Computed values

[r2SCAN meta-GGA] Zn3MgF8 (Immm): volume = 11.4 Å³ per atom